Computed values

1. Nb$_{5}$Ni$_{4}$P$_{4}$ [I4/m]: DFT-r2SCAN unscreened plasma energy of free electrons 2.41 eV, least unscreened plasma energy over polarisations 2.31 eV, lowest plasmon 22.06 eV, sunlight absorbed by an opaque piece 44 %, daylight through a 10 nm film 21 %, width of hyperbolic range 0.00 eV
2. YZr$_{2}$Co$_{2}$ [I4/mmm]: DFT-r2SCAN unscreened plasma energy of free electrons 3.31 eV, least unscreened plasma energy over polarisations 3.15 eV, lowest plasmon 14.28 eV, sunlight absorbed by an opaque piece 45 %, daylight through a 10 nm film 18 %, width of hyperbolic range 0.00 eV
3. Sr2Ni2In [Cmmm]: DFT-r2SCAN unscreened plasma energy of free electrons 4.05 eV, least unscreened plasma energy over polarisations 3.96 eV, lowest plasmon 10.62 eV, plasmonic quality −ε1/ε2 at 633 nm 0.27, sunlight absorbed by an opaque piece 40 %, daylight through a 10 nm film 31 %
4. CrMn$_{2}$Ru [P4/mmm]: DFT-r2SCAN unscreened plasma energy of free electrons 3.93 eV, least unscreened plasma energy over polarisations 3.74 eV, sunlight absorbed by an opaque piece 45 %, daylight through a 10 nm film 22 %, width of hyperbolic range 0.00 eV, mean interband ε2 from 800 to 2500 nm 32